H-covered Ru(0001) (θ = 1 ML, fcc sites), C atom (in C2H5O; bonded to 3 H and C) of reacted MeCHO (turned into C2H5O (with H from the slab, on Ru)), areal coverage of 0.99 per square nanometer
functional: r2SCAN ΔSCF on r2SCAN+rVV10 geometries
remark: not checked against measurements; other products may be lower
initial-state part of the C 1s shift (relative to C bonded to 3 H and C in gaseous MeCHO, after adding the adsorbate-free surface's work function): 0.31 eV